* amorphous form of InGaZnO₄, O atom (bonded to 1 In, 1 Ga and 1 Zn; 3.66 Å from the defect) (the lower in coupling of 2 such) at interstitial H (charge +1; as a hydroxyl; nearest metals Ga at 2.5 Å, Zn at 2.5 Å, Zn at 2.7 Å, Ga at 2.7 Å and Ga at 2.8 Å): HSE06 on r2SCAN geometries (remark: such values missed their lab check; a learned potential made the glass; includes a lasting rearrangement of the glass) ¹⁷O quadrupole coupling C_Q (eQV_zz/h) 5.46 MHz